alpha-elemental iron by RPBE → magnetic moment per atom 2.13 μB/atom; vs measured: saturation moment per atom 2.2 μB (bcc, 0 K)
Ir3 Mn4 Rh1 Si4 (Pm, monoclinic) by PET-OMat-S (machine-learned potential) (remark: without LO-TO splitting) → ω$_{max}$(Γ) 443 1/cm
Co1 Ni1 Si6 Ti1 (P3m1, trigonal) by r2SCAN meta-GGA → D(E) averaged from about 0.2 eV below to about 0.2 eV above E$_{F}$ 0.240 states/eV per atom
chalcopyrite silver selenogallate, (001) biaxial strain, ε$_{∥}$ = -3.6%, ε$_{⊥}$ = 0 by GGA-PBE → strain energy 27.16 meV per atom, mean biaxial stress (tension positive) -4.940 GPa